First-principles data

At the r2SCAN molecular dynamics level, the recoil ejection of OH from the surface of rearranged form of amorphous InGaZnO4 with OH (kick along the outward normal to the group OH as a whole, which has 1 O-Ga bond to the surface and whose O lies 1.33 Å below the highest atom, 1.16 nm² cell at 0 K, one trajectory after a recoil of 5.413 eV) (remark: a learned potential made the glass) shows a maximum substrate atom displacement at the moment of OH escape of 0.32 Å.
At the r2SCAN molecular dynamics level, the recoil ejection of SiHF2 from the surface of HF-modified H-Si(111) (originally one H on each top Si, 1.7 HF/nm² added) (single trajectory, recoil energy 4.473 eV, whole SiHF₂ group kicked along the outward surface normal, 1 Si–Si bond to the surface, group's Si atom 0.65 Å below the topmost atom, 1.15 nm² cell, 0 K) shows a maximum substrate atom displacement at the moment of SiHF₂ escape of 0.49 Å.
According to r2SCAN molecular dynamics, the recoil ejection of TiO from the surface of initially bare TiN(100), then modified (N replaced by O: 1.4 per nm²) (kick along the outward normal to the group TiO as a whole with ligands that it shared with its neighbours, which has 4 Ti-N and 4 O-Ti bonds to the surface and whose Ti lies 0.20 Å below the highest atom, 0.71 nm² cell at 0 K, one trajectory after a recoil of 11.17 eV) has a maximum substrate atom displacement at the moment of TiO escape of 0.25 Å.
At the r2SCAN molecular dynamics level, the recoil ejection of OH from the surface of amorphous HfO2 with 6.7 OH per nm² (6.675 eV center-of-mass recoil of OH along the outward normal, with its O atom 0.54 Å below the highest atom and 1 O-Hf bond to the substrate, cell area 1.19 nm², T = 0 K, one trajectory) (remark: a learned potential made the glass) shows a maximum substrate atom displacement at the moment of OH escape of 0.37 Å.
According to r2SCAN molecular dynamics, the recoil ejection of NH from the surface of β-Si3N4(0001) with 6.0 Cl and 6.0 NH per nm² (11.86 eV center-of-mass recoil of NH along the outward normal, with its N atom 1.88 Å below the highest atom and 2 N-Si bonds to the substrate, cell area 1.50 nm², T = 0 K, one trajectory) has a maximum substrate atom displacement at the moment of NH escape of 1.03 Å.